According to HSE06 on r²SCAN geometries, an In atom (bonded to 5 O; 3.31 Å from the defect) at an O vacancy with one H 3.7 Å away (charge -1; as H on metal; the missing O was bonded to 1 In and 2 Ga; the metals nearest to the vacant site are In at 1.5 Å, In at 2.0 Å, In at 2.4 Å, In at 3.3 Å and Ga at 3.3 Å) in amorphous In-Ga-O with In:Ga = 1:1 (remark: such values missed their lab check, which had only other elements; a learned potential made the glass; it may ionize in a larger cell; metals trap two of the electrons, and in HSE06 such forms are almost never as stable as charge +1; the sign means little, as η is near 1) has a nuclear quadrupole interaction constant C_Q(¹¹⁵In) of 97 MHz.
According to HSE06 on r²SCAN geometries, an H atom (of a hydroxyl; nearest O at 0.984 and 1.78 Å; its O has Zn at 1.99 Å (which has 5 O), In at 2.12 Å (5 O)) at interstitial H (charge -1; as a hydroxyl; nearest metals Zn at 2.4 Å, Ga at 2.6 Å, In at 2.7 Å, In at 2.8 Å and Ga at 3.0 Å) in amorphous In-Ga-Zn-O (In:Ga:Zn = 2:3:1) (remark: such values missed their lab check, which had only other elements; a learned potential made the glass; it may ionize in a larger cell; metals trap two of the electrons, and in HSE06 such forms are almost never as stable as charge +1) has a ²H quadrupole coupling constant C_Q of 0.234 MHz and an EFG tensor asymmetry of 0.07.
According to r²SCAN molecular dynamics, the recoil ejection of HfCl from the surface of rearranged form of bare monoclinic HfO2(001), then modified (added HCl: 0.9 per nm²) (kick along the outward normal to the group HfCl as a whole with ligands that it shared with its neighbours, which has 5 Hf-O and 1 Cl-Hf bonds to the surface and whose Hf lies 1.97 Å below the highest atom, 1.06 nm² cell at 0 K, one trajectory after a recoil of 18.75 eV, the departing fragment being the kicked atoms with any ligands that hung on them, less any that have broken away) has a backward pull on the departing fragment at 13.3 fs of 4.80 eV/Å, a backward pull on the departing fragment at 26.8 fs of 4.42 eV/Å, a backward pull on the departing fragment at 40.3 fs of 3.52 eV/Å, a backward pull on the departing fragment at 55.3 fs of 2.67 eV/Å, a backward pull on the departing fragment at 71.8 fs of 5.29 eV/Å and a backward pull on the departing fragment at 91.3 fs of 4.27 eV/Å.
At the r²SCAN+rVV10 level, the etch step (*N)2TiF2 + HF(g) + H2O(g) → (*N)TiF3 + *NH + H2O(g) (HF breaking the Ti-N back bond, with H2O as the proton's relay; once the site has reacted with 1 HF; Ti in place of the reacting Si atom; the site also has a dative bond to *NH2) on (0001) surface of β-Si3N4 with 6.0 NH2 nm⁻² and 6.0 NH nm⁻² (surface unit cell of 1.50 nm²) (remark: this method missed its lab check on barriers) shows an activation barrier relative to the adsorbed state of 0.79 eV, an ETS − E_separated reactants of -0.70 eV and a reverse activation barrier relative to an intermediate of 0.86 eV.